cubic diamond (C), lithium substitutional (LiC), +1 charge state with 2 unpaired spins, lithium displaced from the lattice site on relaxation, excluding scattering by free carriers by HSE06 (partly with r2SCAN force constants) + T-matrix and Boltzmann transport (remark: the same calculation in r2SCAN missed its lab check on dopants that give free carriers; leaves out scattering by the defect's spin or reorientation; from a small supercell, whose images affect the defect strongly; rough, as a distortion around the defect is nearly unstable) → critical defect concentration for a 10% drop in κ_L at 300 K 1.6e+18 per cm³, critical defect concentration for a 50% drop in κ_L at 300 K 2.3e+19 per cm³
α-Al2O3, substitutional carbon on the aluminum site (CAl), charge-neutral, 1 unpaired spin, C relaxed off-center, isotropic average by r2SCAN + T-matrix and Boltzmann transport (remark: this method missed its lab check; leaves out scattering by the defect's spin or reorientation) → critical defect concentration for a 10% drop in κ_L at 300 K 5.4e+19 per cm³
ZnInGaO4 (R3m, rhombohedral), substitutional niobium on the zinc site (NbZn), ordered cell, q = +3, no phonon-electron scattering, isotropic average by HSE06 (partly with r2SCAN force constants) + T-matrix and Boltzmann transport (remark: the same calculation in r2SCAN missed its lab check on dopants that give free carriers; the defect's scattering is probably a little low; the real, disordered material conducts heat much less well) → critical defect concentration for a 10% drop in κ_L at 300 K 1.6e+19 per cm³, critical defect concentration for a 50% drop in κ_L at 300 K 3.8e+20 per cm³
rutile GeO2, substitutional fluorine on the oxygen site (FO), +1 charge state, excluding phonon scattering by free carriers, isotropic average by r2SCAN + T-matrix and Boltzmann transport (remark: this method missed its lab check on dopants that give free carriers; the defect's scattering is probably a little low) → critical defect concentration for a 10% drop in κ_L at 300 K 1.1e+20 per cm³
cubic BAs (F-43m), P on B's site, charge +1, 1 unpaired electron, no free-carrier scattering by PBEsol (partly with r2SCAN force constants) + T-matrix and Boltzmann transport (remark: the same calculation in r2SCAN missed its lab check on dopants that give free carriers; leaves out scattering by the defect's spin or reorientation; rough, as its electronic state depends on the k-points) → critical defect concentration for a 10% drop in κ_L at 300 K 6.1e+17 per cm³, critical defect concentration for a 50% drop in κ_L at 300 K 6.6e+18 per cm³
zinc-blende GaP (F-43m), H on P's site, neutral, H relaxed off the site, like an interstitial beside a vacancy by r2SCAN + T-matrix and Boltzmann transport (remark: this method missed its lab check) → critical defect concentration for a 10% drop in κ_L at 300 K 1.6e+18 per cm³, critical defect concentration for a 50% drop in κ_L at 300 K 2.6e+19 per cm³
3C-SiC, substitutional sodium on the silicon site (NaSi), charge state 0, 3 unpaired spins by HSE06 (partly with r2SCAN force constants) + T-matrix and Boltzmann transport (remark: the same calculation in r2SCAN missed its lab check; leaves out scattering by the defect's spin or reorientation; may not be converged in the phonon mesh; the change in the bonds probably reaches beyond the atoms calculated; from a small supercell, whose images affect the defect strongly) → critical defect concentration for a 10% drop in κ_L at 300 K 2.6e+18 per cm³, critical defect concentration for a 50% drop in κ_L at 300 K 5.7e+19 per cm³
MgO (Fm-3m, cubic), substitutional lead on the magnesium site (PbMg), neutral charge state by HSE06 (partly with r2SCAN force constants) + T-matrix and Boltzmann transport (remark: the same calculation in r2SCAN missed its lab check) → critical defect concentration for a 10% drop in κ_L at 300 K 1.1e+19 per cm³, critical defect concentration for a 50% drop in κ_L at 300 K 1.8e+20 per cm³
diamond cubic Si (Fd-3m, cubic), tantalum substitutional (TaSi), uncharged, spin magnetic moment 1 μ_B by r2SCAN + T-matrix and Boltzmann transport (remark: this method missed its lab check; leaves out scattering by the defect's spin or reorientation; rough, as its electronic state depends on the k-points; sensitive to a small gap between the defect's levels) → critical defect concentration for a 10% drop in κ_L at 300 K 1.1e+18 per cm³, critical defect concentration for a 50% drop in κ_L at 300 K 2.8e+19 per cm³
beta-Ga2O3, substitutional phosphorus on the oxygen site (PO), threefold-coordinated O site with two tetrahedral Ga neighbors, -1 charge state, P displaced off-site, free-carrier scattering neglected, directionally averaged by PBEsol (partly with r2SCAN force constants) + T-matrix and Boltzmann transport (remark: the same calculation in r2SCAN missed its lab check on dopants that give free carriers; the defect's scattering is probably a little low) → critical defect concentration for a 10% drop in κ_L at 300 K 3.4e+19 per cm³, critical defect concentration for a 50% drop in κ_L at 300 K 5.5e+20 per cm³
zinc-blende AlAs, substitutional phosphorus on the arsenic site (PAs), neutral charge state by HSE06 (partly with r2SCAN force constants) + T-matrix and Boltzmann transport (remark: the same calculation in r2SCAN missed its lab check) → critical defect concentration for a 10% drop in κ_L at 300 K 1.4e+19 per cm³, critical defect concentration for a 50% drop in κ_L at 300 K 2.3e+20 per cm³